Calculated properties

Compound & Space group & Theory & Average volume per atom [Å³ per atom] \\
\hline
CrAu$_{8}$ & I4/mmm, tetragonal & MACE-MPA-0 (machine-learned potential) & 17.9 \\